Computed values

We ran optB88-vdW on Rh2ZnIn [P4/mmm, tetragonal] and found that its computed energy band gap is 0.0 eV. When W3MoRu2 [Cmmm, orthorhombic] is calculated with GGA-PBEsol, the lowest optical-branch frequency at the BZ center (negative for an imaginary mode) is -56.41 1/cm. We ran rigid-ion Morse (force field) on β-SrAl2O4 [P6322, hexagonal] and found that its lowest optical-branch frequency at the BZ center (negative for an imaginary mode) is -105.9 1/cm. We ran HSE06 hybrid DFT on Mg2CoZnCu2 [C2/m, monoclinic] and found that its heat of formation is 0.1 eV/atom.